Computed values

When V_N^{×} in a sheet of CuC3NH4I (simulation box of 40 atoms) is calculated with HLE17 (remark: doubtful), the E_vac − E_CBM is 5.89 eV.
We ran DFT-HSE06 on the AlHgSCl (11-20) surface [P3m1, No. 156] (5.4 Å thick layer) and found that its E_vac − E_CBM is 3.59 eV.